Relaxed structures from a DFT study of Cl on C's site at the C core of the basal 90° Shockley partial in SiC (P63mc)

They can include metastable forms and reference structures, such as a clean host or a free molecule. Learned potentials proposed many of the starting structures, and made any amorphous part.

The defect in the dipole's cell (C447ClSi448, charge +1), relaxed in r2SCAN:
896
Lattice="19.5304 -20.1947 -1.4829 17.7455 20.1947 1.5496 0 0 12.3107" pbc="T T T"
C 6.993 -2.964 -0.06
Si 5.295 -2.253 -0.062
C 19.092 -17.972 -0.023
Si 20.888 -17.346 -0.017
C 20.976 -15.451 0.001
C 15.686 -15.426 -0.011
Si 17.46 -14.805 -0.003
Si 22.767 -14.825 0.01
C 17.498 -12.91 0.015
C 22.812 -12.92 0.029
Si 15.736 -12.281 0.014
Si 21.04 -12.288 0.025
Si 26.382 -12.311 0.049
C 10.428 -10.41 0.021
C 15.738 -10.4 0.03
C 21.054 -10.392 0.04
Si 13.966 -9.786 0.03
Si 19.276 -9.766 0.039
Si 24.619 -9.747 0.049
C 8.647 -7.942 0.006
C 13.949 -7.904 0.046
C 29.973 -7.828 0.05
Si 10.414 -7.35 0.03
C 10.401 -5.492 0.047
C 31.812 -5.32 0.028
Si 6.928 -4.834 -0.024
Si 28.183 -4.577 0.034
C 33.732 -2.814 -0.002
C 28.172 -2.603 0
Si 31.965 -2.152 -0.021
C 26.398 -10.395 0.052
C 19.257 -7.867 0.055
C 24.619 -7.831 0.062
Si 15.71 -7.281 0.057
Si 21.031 -7.235 0.061
Si 26.403 -7.179 0.064
C 15.668 -5.394 0.081
C 20.979 -5.342 0.08
C 26.388 -5.257 0.077
Si 12.125 -4.854 0.093
Si 17.416 -4.74 0.082
Si 22.75 -4.695 0.089
C 12.074 -2.936 0.111
C 17.302 -2.841 0.102
C 22.634 -2.8 0.117
Si 10.283 -2.37 0.128
Si 15.52 -2.241 0.122
Si 20.813 -2.189 0.108
Si 26.234 -2.076 0.127
C 15.309 -0.343 0.14
C 20.594 -0.305 0.126
Si 18.798 0.323 0.112
Si 24.059 0.371 0.187
C 25.849 -0.22 0.295
C 9.753 -0.548 0.44
Si 13.587 0.354 0.398
C 8.213 -0.554 1.174
C 29.619 -0.196 1.302
Si 4.662 0.301 1.444
Si 31.408 0.385 1.427
Si 18.236 -17.335 1.517
C 18.323 -15.442 1.534
Si 14.831 -14.779 1.53
Si 20.104 -14.813 1.541
C 14.856 -12.895 1.55
Si 13.091 -12.274 1.55
Si 7.765 -7.341 1.541
C 7.777 -5.484 1.528
C 4.416 -2.879 1.482
C 30.998 -2.761 1.531
Si 7.858 -2.387 1.474
Si 2.69 -2.214 1.478
Si 34.663 -2.188 1.532
Si 29.21 -2.052 1.499
C 2.867 -0.318 1.459
C 34.868 -0.294 1.496
Si 36.668 0.331 1.515
C 4.896 2.193 1.472
C 31.583 2.274 1.5
Si 6.73 2.794 1.486
Si 33.356 2.88 1.516
Si 28.167 3.022 1.524
C 6.798 4.694 1.516
C 28.178 4.871 1.54
Si 29.948 5.451 1.539
C 12.205 9.771 1.546
Si 10.428 10.436 1.541
Si 15.775 10.404 1.547
C 15.799 12.305 1.53
C 21.1 12.287 1.538
Si 17.583 12.931 1.53
Si 22.871 12.896 1.541
Si 12.242 12.972 1.527
C 17.641 14.823 1.512
C 22.906 14.772 1.523
Si 14.098 15.482 1.506
Si 19.431 15.453 1.511
C 19.545 17.349 1.486
Si 17.8 17.994 1.482
C 23.643 -15.463 1.55
C 20.149 -12.914 1.56
C 25.482 -12.937 1.584
Si 18.383 -12.288 1.558
Si 23.707 -12.292 1.573
C 13.088 -10.405 1.564
C 18.391 -10.398 1.574
C 23.725 -10.387 1.585
Si 11.312 -9.804 1.561
Si 16.618 -9.775 1.574
Si 21.944 -9.756 1.583
Si 27.291 -9.746 1.594
C 11.302 -7.938 1.569
C 16.598 -7.884 1.591
C 21.933 -7.852 1.597
C 27.298 -7.819 1.6
Si 13.058 -7.31 1.587
Si 18.363 -7.252 1.596
Si 23.713 -7.211 1.603
Si 29.081 -7.172 1.588
C 13.027 -5.43 1.61
C 18.31 -5.361 1.616
C 23.673 -5.311 1.622
C 29.094 -5.238 1.575
Si 9.535 -4.904 1.598
Si 14.765 -4.769 1.617
Si 20.071 -4.719 1.623
Si 30.925 -4.662 1.564
Si 25.454 -4.646 1.626
C 9.551 -3.071 1.65
C 14.664 -2.869 1.638
C 19.954 -2.824 1.644
Si 18.156 -2.208 1.644
C 10.487 2.102 1.629
C 15.944 2.197 1.625
C 21.257 2.23 1.635
C 26.431 2.392 1.634
Si 12.278 2.776 1.637
Si 17.715 2.842 1.623
Si 22.995 2.88 1.638
C 12.23 4.667 1.589
C 17.616 4.725 1.6
C 22.924 4.764 1.605
Si 8.607 5.296 1.565
Si 14.015 5.33 1.593
Si 19.384 5.369 1.599
Si 24.667 5.436 1.593
C 8.63 7.223 1.554
C 13.989 7.233 1.572
C 19.34 7.259 1.579
C 24.644 7.306 1.576
C 29.953 7.322 1.558
Si 12.199 7.858 1.561
Si 17.559 7.88 1.573
Si 22.871 7.901 1.577
Si 28.18 7.924 1.561
C 17.55 9.769 1.554
C 22.858 9.773 1.562
Si 21.09 10.402 1.556
Si 26.396 10.387 1.565
C 25.36 -2.746 1.663
Si 12.882 -2.279 1.661
Si 23.502 -2.157 1.661
C 12.568 -0.392 1.731
C 17.957 -0.321 1.655
C 23.233 -0.278 1.711
Si 16.167 0.308 1.679
Si 21.439 0.34 1.669
Si 10.64 0.211 1.836
Si 26.629 0.547 1.877
Si 7.456 0.212 2.8
Si 28.833 0.549 2.805
C 5.587 -0.355 2.921
C 7.001 -2.979 3.024
Si 5.318 -2.251 3.005
C 32.231 -0.265 2.98
Si 2.035 0.323 2.998
Si 34.027 0.347 3.029
C 7.663 2.114 2.996
C 2.219 2.215 3.007
C 29.007 2.396 3.042
Si 4.029 2.835 3.011
Si 30.766 2.943 3.046
C 14.974 14.837 3.049
Si 16.775 15.463 3.048
C 16.888 17.361 3.026
C 19.089 -17.97 3.056
Si 20.884 -17.343 3.062
C 15.685 -15.426 3.066
C 20.974 -15.449 3.079
Si 17.459 -14.804 3.075
Si 22.765 -14.822 3.089
C 17.498 -12.91 3.093
C 22.81 -12.918 3.107
Si 15.736 -12.281 3.092
Si 21.039 -12.287 3.103
Si 26.384 -12.31 3.127
C 10.429 -10.411 3.098
C 15.738 -10.401 3.107
C 21.054 -10.392 3.118
C 26.399 -10.394 3.13
Si 13.966 -9.786 3.106
Si 19.276 -9.765 3.116
Si 24.62 -9.747 3.127
C 8.649 -7.945 3.085
C 13.948 -7.905 3.12
C 19.259 -7.868 3.132
C 24.619 -7.831 3.14
C 29.973 -7.827 3.128
Si 10.42 -7.354 3.111
Si 15.705 -7.27 3.129
Si 21.031 -7.235 3.139
Si 26.403 -7.178 3.142
C 10.414 -5.503 3.13
C 15.658 -5.382 3.147
C 31.812 -5.32 3.106
Si 6.929 -4.848 3.059
Si 28.183 -4.577 3.112
C 33.731 -2.815 3.076
C 28.172 -2.603 3.077
Si 31.965 -2.152 3.057
C 34.198 2.237 3.054
Si 9.524 2.7 3.138
C 9.518 4.63 3.115
C 14.936 4.706 3.134
C 20.28 4.74 3.143
C 25.547 4.835 3.133
C 30.81 4.817 3.073
Si 5.914 5.344 3.052
Si 11.31 5.298 3.123
Si 16.712 5.355 3.135
Si 22.036 5.387 3.14
Si 27.302 5.469 3.089
C 11.307 7.218 3.103
C 16.671 7.25 3.115
C 21.998 7.272 3.119
C 27.295 7.331 3.098
Si 9.525 7.868 3.092
Si 14.884 7.872 3.108
Si 20.222 7.887 3.115
Si 25.521 7.918 3.111
C 9.536 9.788 3.081
C 14.881 9.768 3.089
C 20.208 9.769 3.097
C 25.512 9.78 3.105
Si 13.103 10.413 3.083
Si 18.438 10.404 3.091
Si 23.738 10.392 3.099
C 13.126 12.324 3.068
C 18.456 12.298 3.072
C 23.74 12.266 3.084
Si 14.919 12.942 3.066
Si 20.232 12.92 3.073
C 20.283 14.807 3.055
Si 22.062 15.423 3.057
C 20.981 -5.342 3.157
C 26.388 -5.257 3.155
Si 12.139 -4.825 3.151
Si 17.408 -4.736 3.155
Si 22.751 -4.695 3.166
C 12.087 -2.936 3.181
C 17.295 -2.84 3.173
C 22.636 -2.8 3.194
Si 10.315 -2.399 3.218
Si 15.504 -2.228 3.181
Si 20.817 -2.189 3.185
Si 26.235 -2.076 3.205
C 15.275 -0.338 3.196
C 20.602 -0.304 3.202
Si 18.809 0.324 3.188
C 13.246 2.164 3.169
C 18.617 2.215 3.165
C 23.871 2.262 3.184
Si 15.025 2.82 3.163
Si 20.369 2.856 3.168
Si 25.574 2.974 3.171
Si 13.434 0.275 3.255
Si 24.06 0.371 3.265
C 25.849 -0.22 3.373
C 9.898 -0.564 3.509
C 8.306 -0.55 4.214
C 29.618 -0.195 4.38
Si 7.893 -2.383 4.54
C 2.916 -0.316 4.518
Si 4.746 0.296 4.486
Si 31.407 0.385 4.505
C 4.924 2.189 4.535
Si 6.765 2.772 4.543
C 17.98 19.89 4.544
Si 18.235 -17.334 4.595
C 23.647 -15.467 4.622
C 18.322 -15.442 4.612
Si 14.831 -14.779 4.608
Si 20.103 -14.812 4.62
C 14.856 -12.896 4.627
C 20.149 -12.913 4.638
Si 13.091 -12.275 4.627
Si 18.382 -12.287 4.636
Si 23.709 -12.293 4.65
C 13.089 -10.408 4.64
Si 11.314 -9.807 4.639
Si 16.618 -9.773 4.649
C 11.306 -7.944 4.648
Si 7.767 -7.343 4.62
C 7.782 -5.487 4.608
Si 30.925 -4.662 4.642
C 4.432 -2.872 4.554
C 30.997 -2.761 4.609
Si 2.705 -2.212 4.551
Si 34.662 -2.188 4.611
Si 29.21 -2.052 4.577
C 34.865 -0.293 4.576
Si 36.664 0.333 4.595
C 31.582 2.274 4.578
Si 33.355 2.88 4.594
Si 28.167 3.022 4.602
C 6.811 4.682 4.584
C 28.178 4.871 4.617
Si 8.617 5.292 4.638
Si 29.948 5.451 4.616
C 8.632 7.222 4.63
C 13.992 7.237 4.649
C 29.953 7.321 4.635
Si 12.202 7.865 4.64
Si 28.18 7.924 4.638
C 12.206 9.775 4.625
C 17.55 9.77 4.633
C 22.857 9.771 4.641
Si 10.429 10.439 4.619
Si 15.776 10.406 4.626
Si 21.089 10.4 4.634
Si 26.397 10.386 4.643
C 15.798 12.306 4.608
C 21.099 12.285 4.616
Si 17.583 12.931 4.608
Si 22.87 12.891 4.619
Si 12.242 12.972 4.605
C 17.64 14.822 4.591
C 22.905 14.765 4.602
Si 14.097 15.482 4.584
Si 19.429 15.451 4.591
C 19.541 17.347 4.571
Si 17.798 17.994 4.564
C 25.483 -12.941 4.658
C 18.391 -10.397 4.651
C 23.726 -10.388 4.662
Si 21.945 -9.757 4.66
Si 27.291 -9.746 4.672
C 16.597 -7.882 4.663
C 21.934 -7.852 4.675
C 27.298 -7.819 4.677
Si 13.059 -7.307 4.659
Si 18.362 -7.251 4.671
Si 23.713 -7.211 4.681
Si 29.081 -7.172 4.666
C 13.031 -5.43 4.678
C 18.31 -5.361 4.688
C 23.674 -5.312 4.699
C 29.094 -5.238 4.653
Si 9.544 -4.912 4.674
Si 14.765 -4.764 4.688
Si 20.07 -4.719 4.698
Si 25.454 -4.646 4.704
C 9.568 -3.081 4.732
C 14.67 -2.868 4.711
C 19.955 -2.824 4.718
C 25.361 -2.746 4.741
Si 12.884 -2.273 4.726
Si 18.156 -2.206 4.71
Si 23.503 -2.157 4.738
C 17.958 -0.319 4.717
Si 16.157 0.309 4.714
Si 21.441 0.34 4.746
C 10.512 2.09 4.71
C 15.953 2.199 4.699
C 21.256 2.23 4.713
C 26.431 2.392 4.712
Si 12.302 2.773 4.699
Si 17.716 2.842 4.698
Si 22.995 2.88 4.716
C 12.237 4.672 4.666
C 17.62 4.727 4.677
C 22.924 4.764 4.683
Si 14.021 5.334 4.668
Si 19.386 5.369 4.677
Si 24.667 5.436 4.671
C 19.341 7.26 4.657
C 24.644 7.306 4.653
Si 17.561 7.882 4.651
Si 22.871 7.9 4.655
C 12.598 -0.388 4.787
C 23.234 -0.279 4.79
Si 10.708 0.191 4.947
Si 26.628 0.546 4.956
Si 7.508 0.212 5.883
Si 28.832 0.549 5.884
C 5.624 -0.353 5.993
C 19.093 -17.97 6.131
Si 20.889 -17.345 6.135
C 15.685 -15.426 6.144
Si 6.94 -4.837 6.136
C 7.025 -2.962 6.099
Si 5.338 -2.246 6.079
Si 31.964 -2.152 6.135
C 32.229 -0.265 6.058
Si 2.057 0.322 6.059
Si 34.025 0.348 6.107
C 7.685 2.112 6.068
C 2.227 2.215 6.077
C 34.197 2.238 6.132
C 29.007 2.396 6.12
Si 4.04 2.83 6.076
Si 30.765 2.943 6.124
Si 5.919 5.337 6.121
C 13.126 12.325 6.147
Si 14.919 12.942 6.145
C 14.973 14.837 6.127
C 20.288 14.808 6.133
Si 22.068 15.427 6.134
Si 16.774 15.463 6.126
C 16.886 17.36 6.105
C 20.976 -15.45 6.155
Si 17.459 -14.804 6.153
Si 22.768 -14.826 6.163
C 17.498 -12.91 6.171
C 22.812 -12.92 6.184
Si 15.737 -12.282 6.169
Si 21.04 -12.288 6.18
Si 26.384 -12.311 6.202
C 10.429 -10.412 6.176
C 15.739 -10.402 6.184
C 21.054 -10.392 6.195
C 26.399 -10.395 6.207
Si 13.967 -9.789 6.181
Si 19.276 -9.766 6.193
Si 24.62 -9.747 6.205
C 8.65 -7.944 6.165
C 13.951 -7.911 6.193
C 19.258 -7.868 6.208
C 24.619 -7.831 6.218
C 29.973 -7.828 6.206
Si 10.423 -7.358 6.188
Si 15.707 -7.273 6.202
Si 21.031 -7.235 6.216
Si 26.403 -7.178 6.22
C 10.421 -5.51 6.207
C 15.663 -5.386 6.219
C 20.98 -5.342 6.233
C 26.388 -5.257 6.233
C 31.812 -5.32 6.184
Si 12.147 -4.833 6.217
Si 17.413 -4.738 6.228
Si 22.75 -4.695 6.243
Si 28.183 -4.577 6.19
C 17.308 -2.843 6.246
C 33.73 -2.815 6.154
C 28.172 -2.603 6.155
Si 15.524 -2.23 6.239
C 15.327 -0.34 6.248
Si 13.517 0.278 6.236
C 13.267 2.168 6.236
C 18.615 2.214 6.243
Si 9.548 2.696 6.21
Si 15.035 2.825 6.231
Si 20.368 2.855 6.246
Si 25.573 2.974 6.249
C 9.525 4.631 6.189
C 14.942 4.711 6.211
C 20.279 4.739 6.221
C 25.546 4.835 6.211
C 30.81 4.817 6.151
Si 11.315 5.301 6.196
Si 16.716 5.358 6.211
Si 22.035 5.386 6.218
Si 27.302 5.469 6.167
C 11.309 7.22 6.181
C 16.673 7.252 6.193
C 21.998 7.271 6.198
C 27.295 7.33 6.175
Si 9.527 7.869 6.168
Si 14.886 7.874 6.185
Si 20.222 7.887 6.194
Si 25.521 7.918 6.189
C 9.537 9.789 6.158
C 14.882 9.77 6.168
C 20.208 9.769 6.177
C 25.512 9.779 6.183
Si 13.104 10.414 6.162
Si 18.438 10.405 6.169
Si 23.739 10.392 6.178
C 18.457 12.299 6.151
C 23.741 12.265 6.162
Si 20.234 12.921 6.151
C 12.105 -2.948 6.254
C 22.635 -2.8 6.272
Si 10.338 -2.399 6.295
Si 20.815 -2.19 6.26
Si 26.234 -2.076 6.283
C 20.599 -0.305 6.279
Si 18.804 0.323 6.257
Si 24.058 0.371 6.344
C 23.87 2.261 6.262
C 25.848 -0.22 6.452
C 9.959 -0.559 6.585
C 8.343 -0.536 7.324
C 29.617 -0.195 7.458
C 4.437 -2.869 7.624
Si 7.923 -2.364 7.625
Si 2.709 -2.211 7.623
C 2.917 -0.316 7.587
C 34.869 -0.293 7.65
Si 4.747 0.297 7.551
Si 31.407 0.385 7.583
C 4.924 2.189 7.604
Si 6.761 2.771 7.609
C 19.548 17.349 7.643
Si 17.803 17.995 7.638
C 17.993 19.891 7.613
Si 18.237 -17.335 7.671
C 23.648 -15.47 7.698
C 18.324 -15.443 7.689
Si 14.831 -14.779 7.686
Si 20.105 -14.814 7.696
C 14.856 -12.896 7.705
C 20.15 -12.914 7.715
C 25.484 -12.943 7.734
Si 13.092 -12.274 7.705
Si 18.383 -12.288 7.713
Si 23.709 -12.295 7.727
C 13.09 -10.406 7.719
C 18.392 -10.398 7.728
C 23.726 -10.389 7.74
Si 11.314 -9.807 7.718
Si 16.618 -9.775 7.726
Si 21.944 -9.757 7.738
Si 27.291 -9.748 7.749
C 11.306 -7.944 7.728
C 16.598 -7.885 7.739
Si 7.768 -7.336 7.699
Si 13.064 -7.32 7.73
Si 18.363 -7.252 7.748
Si 29.081 -7.172 7.744
C 7.785 -5.477 7.688
C 13.043 -5.45 7.742
C 29.094 -5.238 7.731
Si 9.55 -4.908 7.745
Si 30.925 -4.662 7.719
C 30.997 -2.761 7.687
Si 34.663 -2.187 7.687
Si 29.209 -2.052 7.655
Si 36.67 0.332 7.666
C 31.582 2.274 7.656
Si 33.355 2.88 7.672
Si 28.167 3.022 7.68
C 6.81 4.682 7.655
C 12.244 4.676 7.742
C 28.178 4.871 7.695
Si 8.614 5.297 7.706
Si 14.022 5.336 7.741
Si 24.667 5.436 7.749
Si 29.948 5.451 7.694
C 8.631 7.224 7.704
C 13.993 7.237 7.726
C 19.341 7.259 7.736
C 24.644 7.306 7.731
C 29.954 7.321 7.713
Si 12.202 7.861 7.719
Si 17.56 7.882 7.729
Si 22.871 7.9 7.733
Si 28.18 7.923 7.716
C 12.206 9.773 7.703
C 17.551 9.77 7.712
C 22.858 9.772 7.719
Si 10.429 10.437 7.697
Si 15.775 10.405 7.705
Si 21.09 10.402 7.712
Si 26.397 10.386 7.722
C 15.799 12.306 7.687
C 21.102 12.288 7.694
Si 17.584 12.931 7.686
Si 22.874 12.896 7.696
Si 12.242 12.972 7.683
C 17.642 14.823 7.668
C 22.913 14.773 7.678
Si 14.097 15.482 7.662
Si 19.432 15.453 7.667
C 21.933 -7.852 7.753
C 27.298 -7.82 7.755
Si 23.712 -7.211 7.759
C 18.311 -5.362 7.765
C 23.672 -5.312 7.777
Si 14.777 -4.778 7.758
Si 20.072 -4.72 7.775
Si 25.453 -4.647 7.782
C 9.588 -3.087 7.803
C 14.7 -2.881 7.779
C 19.956 -2.825 7.797
C 25.359 -2.746 7.819
Si 12.931 -2.292 7.773
Si 18.16 -2.211 7.786
Si 23.501 -2.157 7.816
C 12.725 -0.401 7.764
C 17.964 -0.323 7.799
Si 16.181 0.307 7.773
Si 21.436 0.339 7.825
C 10.535 2.097 7.782
C 15.948 2.196 7.783
C 21.255 2.23 7.791
C 26.431 2.392 7.79
Si 12.3 2.785 7.752
Si 17.717 2.842 7.778
Si 22.994 2.88 7.794
C 17.618 4.726 7.757
C 22.924 4.764 7.761
Si 19.385 5.369 7.756
C 23.23 -0.279 7.868
Si 10.874 0.196 7.976
Si 26.628 0.546 8.034
Si 7.48 0.224 9.005
Si 28.832 0.549 8.962
C 5.59 -0.349 9.067
C 32.231 -0.264 9.135
Si 2.052 0.321 9.129
Si 13.637 0.361 9.094
C 7.661 2.126 9.139
Si 4.041 2.827 9.15
C 19.094 -17.972 9.208
Si 20.89 -17.347 9.212
C 20.977 -15.452 9.232
C 15.686 -15.426 9.222
Si 17.46 -14.805 9.23
Si 22.769 -14.827 9.24
C 17.499 -12.91 9.248
Si 15.737 -12.281 9.247
C 8.649 -7.943 9.242
Si 6.945 -4.813 9.215
C 7.03 -2.925 9.18
C 33.731 -2.814 9.231
C 28.172 -2.603 9.233
Si 5.329 -2.236 9.152
Si 31.965 -2.152 9.213
Si 34.028 0.347 9.183
C 2.227 2.213 9.152
C 34.199 2.238 9.209
C 29.007 2.396 9.197
Si 30.765 2.943 9.202
C 30.81 4.817 9.229
Si 5.92 5.335 9.196
Si 27.302 5.469 9.245
Si 9.526 7.863 9.245
C 9.537 9.785 9.236
C 14.88 9.765 9.248
Si 13.103 10.412 9.24
Si 18.439 10.406 9.247
C 13.126 12.324 9.225
C 18.459 12.3 9.228
C 23.742 12.269 9.24
Si 14.919 12.942 9.222
Si 20.236 12.923 9.229
C 14.974 14.837 9.204
C 20.291 14.811 9.21
Si 22.071 15.432 9.209
Si 16.775 15.464 9.202
C 16.888 17.361 9.18
C 22.812 -12.921 9.261
Si 21.04 -12.289 9.258
Si 26.383 -12.313 9.28
C 10.429 -10.411 9.255
C 15.739 -10.4 9.262
C 21.054 -10.393 9.273
C 26.399 -10.396 9.285
Si 13.966 -9.787 9.262
Si 19.276 -9.766 9.271
Si 24.62 -9.748 9.282
C 13.948 -7.904 9.277
C 19.257 -7.868 9.287
C 24.619 -7.831 9.295
C 29.973 -7.829 9.283
Si 10.419 -7.356 9.267
Si 15.711 -7.282 9.28
Si 21.03 -7.235 9.294
Si 26.403 -7.179 9.297
C 10.417 -5.505 9.287
C 15.67 -5.397 9.295
C 20.979 -5.342 9.312
C 26.388 -5.258 9.31
C 31.812 -5.32 9.261
Si 12.152 -4.878 9.268
Si 17.419 -4.742 9.307
Si 22.749 -4.695 9.322
Si 28.183 -4.577 9.268
C 12.137 -3.007 9.294
C 17.309 -2.844 9.327
Si 10.385 -2.359 9.337
Si 15.529 -2.248 9.31
Si 20.813 -2.19 9.341
C 15.329 -0.348 9.342
Si 18.798 0.323 9.345
C 13.253 2.153 9.316
C 18.614 2.213 9.323
C 23.871 2.261 9.339
Si 9.507 2.711 9.257
Si 15.041 2.837 9.32
Si 20.369 2.854 9.324
Si 25.573 2.974 9.326
C 9.512 4.637 9.254
C 14.934 4.708 9.29
C 20.279 4.739 9.299
C 25.547 4.836 9.289
Si 11.305 5.284 9.272
Si 16.714 5.357 9.291
Si 22.035 5.386 9.296
C 11.308 7.209 9.259
C 16.67 7.25 9.271
C 21.998 7.272 9.275
C 27.295 7.331 9.254
Si 14.881 7.867 9.265
Si 20.222 7.888 9.272
Si 25.521 7.918 9.267
C 20.209 9.771 9.254
C 25.512 9.779 9.261
Si 23.739 10.395 9.255
C 22.633 -2.8 9.351
Si 26.233 -2.076 9.361
C 20.594 -0.305 9.36
Si 24.058 0.371 9.421
C 10.447 -0.586 9.488
C 25.848 -0.22 9.529
C 29.619 -0.196 10.536
C 7.982 -0.408 10.643
Si 4.708 0.293 10.634
Si 18.238 -17.335 10.749
C 4.428 -2.867 10.701
Si 7.87 -2.301 10.728
Si 2.699 -2.212 10.699
Si 29.21 -2.052 10.733
C 2.893 -0.317 10.664
C 34.87 -0.294 10.727
Si 36.67 0.331 10.743
Si 31.408 0.385 10.66
C 4.914 2.184 10.688
C 31.583 2.274 10.733
Si 6.747 2.773 10.697
Si 33.356 2.88 10.749
C 6.805 4.681 10.737
C 17.642 14.823 10.745
Si 14.097 15.483 10.739
Si 19.432 15.454 10.743
C 19.547 17.349 10.716
Si 17.803 17.995 10.713
C 17.99 19.89 10.686
C 23.646 -15.469 10.778
C 18.324 -15.443 10.767
Si 14.831 -14.779 10.763
Si 20.106 -14.815 10.774
C 14.856 -12.895 10.783
C 20.15 -12.915 10.793
C 25.483 -12.941 10.814
Si 13.091 -12.274 10.783
Si 18.383 -12.288 10.791
Si 23.708 -12.294 10.805
C 13.089 -10.405 10.798
C 18.392 -10.398 10.807
C 23.725 -10.389 10.817
Si 11.314 -9.805 10.796
Si 16.619 -9.775 10.806
Si 21.944 -9.757 10.816
Si 27.291 -9.748 10.827
C 11.306 -7.939 10.806
C 16.597 -7.884 10.822
C 21.933 -7.852 10.831
C 27.298 -7.82 10.833
Si 7.769 -7.331 10.773
Si 13.061 -7.313 10.821
Si 18.363 -7.253 10.828
Si 23.712 -7.211 10.837
Si 29.081 -7.173 10.821
C 7.786 -5.469 10.761
C 13.036 -5.419 10.843
C 18.309 -5.361 10.847
C 29.094 -5.238 10.808
Si 9.539 -4.87 10.816
Si 14.808 -4.817 10.846
Si 30.925 -4.662 10.797
C 30.997 -2.761 10.764
Si 34.664 -2.187 10.764
Si 28.167 3.023 10.757
C 12.206 4.607 10.821
C 17.617 4.725 10.834
C 22.924 4.764 10.839
C 28.178 4.871 10.773
Si 8.61 5.29 10.786
Si 13.999 5.307 10.824
Si 19.385 5.369 10.833
Si 24.667 5.436 10.826
Si 29.948 5.451 10.772
C 8.63 7.219 10.783
C 13.98 7.218 10.804
C 19.34 7.259 10.813
C 24.644 7.306 10.809
C 29.953 7.322 10.791
Si 12.197 7.857 10.796
Si 17.559 7.881 10.807
Si 22.871 7.901 10.811
Si 28.18 7.924 10.794
C 12.205 9.77 10.78
C 17.55 9.77 10.789
C 22.859 9.773 10.796
Si 10.428 10.435 10.774
Si 15.775 10.405 10.782
Si 21.092 10.404 10.79
Si 26.397 10.387 10.799
C 15.799 12.306 10.764
C 21.105 12.292 10.772
Si 17.584 12.931 10.763
Si 22.877 12.903 10.774
Si 12.242 12.972 10.761
C 22.918 14.784 10.755
C 23.673 -5.312 10.855
Si 20.07 -4.719 10.855
Si 25.453 -4.647 10.86
C 9.561 -3.017 10.856
C 14.733 -2.909 10.871
C 19.951 -2.824 10.877
Si 12.947 -2.677 10.861
C 25.359 -2.746 10.896
Si 18.152 -2.208 10.873
Si 23.501 -2.157 10.894
Cl 12.602 -0.418 10.949
C 17.941 -0.32 10.885
C 23.23 -0.279 10.946
Si 9.739 0.179 10.922
Si 16.148 0.319 10.892
Si 21.437 0.339 10.904
C 10.339 2.049 10.853
C 15.946 2.202 10.862
C 21.256 2.23 10.869
C 26.431 2.392 10.868
Si 12.216 2.678 10.851
Si 17.718 2.842 10.858
Si 22.995 2.88 10.871
Si 26.629 0.547 11.11
Si 28.833 0.549 12.039
C 5.448 -0.354 12.214
C 32.232 -0.265 12.213
Si 7.218 0.24 12.157
Si 2.045 0.32 12.217
C 2.224 2.211 12.234
Si 4.034 2.828 12.236
Si 34.029 0.347 12.261
C 7.598 2.126 12.267
C 34.199 2.237 12.286
C 29.007 2.396 12.275
Si 30.766 2.943 12.279
C 30.81 4.817 12.306
Si 5.917 5.338 12.279
Si 27.302 5.47 12.322
C 11.305 7.204 12.334
C 16.669 7.248 12.347
C 27.295 7.331 12.331
Si 9.524 7.862 12.323
Si 14.879 7.865 12.34
Si 20.222 7.888 12.348
Si 25.521 7.918 12.344
C 9.536 9.784 12.314
C 14.88 9.764 12.322
C 20.209 9.771 12.33
C 25.512 9.78 12.338
Si 13.103 10.412 12.316
Si 18.439 10.405 12.324
Si 23.74 10.396 12.332
C 13.126 12.323 12.302
C 18.458 12.299 12.305
C 23.744 12.272 12.317
Si 14.919 12.942 12.299
Si 20.234 12.923 12.306
C 14.974 14.837 12.281
C 20.288 14.811 12.287
Si 22.067 15.432 12.286
Si 16.775 15.464 12.28
C 16.889 17.361 12.257
C 13.24 2.15 12.411
C 18.614 2.214 12.4
C 23.871 2.262 12.417
Si 9.468 2.706 12.376
Si 15.031 2.831 12.391
Si 20.369 2.855 12.402
Si 25.574 2.974 12.404
C 9.499 4.631 12.351
C 14.93 4.705 12.368
C 20.279 4.739 12.376
C 25.547 4.836 12.366
Si 11.298 5.279 12.353
Si 16.711 5.355 12.367
Si 22.035 5.386 12.373
C 21.997 7.272 12.352
C 17.986 19.889 13.768
